Compound, Space group, Case, Method, Remark, Work function φ [eV]
VRu2Zn, Fm-3m, "(110) surface, 6.3 Å film", r2SCAN meta-GGA, -, 4.73
kotulskite (PdTe), P63/mmc, "(10-10) surface, 7.2 Å film", r2SCAN+rVV10, -, 4.90
(110) V4Fe5Ga surface, P4/mmm, 6.0 Å film, MS-PBEl, doubtful, 4.55
Hf2Pt2AlSb, I-42d, "(110) surface, 6.6 Å film", HSE06 hybrid DFT, -, 4.13